{"formula": "Y2ScS3", "sg": "P-3m1", "xc": "DFT (r2SCAN)", "magnetization M [μB/atom]": 0.00}
{"formula": "CoZr15O32", "sg": "P1", "xc": "DFT (r2SCAN)", "mass density [g/cm³]": 5.99, "decomposition energy (negative if stable) [meV/atom]": 60, "atomization energy per atom [eV/atom]": 7.29}
{"formula": "PrNi", "sg": "Cmcm", "xc": "DFT (r2SCAN)", "vF (rms) [10⁵ m/s]": 4.57, "plasma frequency along the a axis [eV]": 4.53, "plasma frequency ωp along b [eV]": 3.08, "plasma frequency along the c axis [eV]": 5.12}
{"formula": "K2CaH4", "sg": "I4/mmm", "xc": "r2SCAN+U ΔSCF, scaled to measurement", "estimated E_abs (Ce³⁺, lowest 4f→5d) [eV]": 2.08}